First-principles data

Compound	System	Theory	Remark	Result
alpha-quartz silicon(IV) oxide	aluminum-fluorine pair (Al_Si–F_O), lowest-energy configuration for each charge state	HSEsol	the pair may not be bound; its two charges lie on unlike sites or axes; not checked against measurements	(2−/0) transition level above the valence band 6.71 eV; pressure coefficient of the (0/-2) transition level relative to the valence band maximum 6 meV/GPa; pressure coefficient of EC − ε(0/-2) 98 meV/GPa
As substitutional at the Se site of freestanding single-layer 1T-HfSe2	-	r2SCAN+rVV10	such values missed their lab check	(−/+) transition level above the valence band -0.03 eV; (−/+) transition level below the conduction band 0.98 eV; position of the +1/-1 defect transition level relative to E_vac -5.92 eV